Computed values

Compound  Symmetry  Functional  Remark  Energy relative to the Pbca phase [meV atom⁻¹]
monoclinic TaLaO4  No. 14  B3LYP  doubtful: it includes the strain energy of another functional's geometry  -18.24
rutile SnO2  P42/mnm  rSCAN  -  -62.81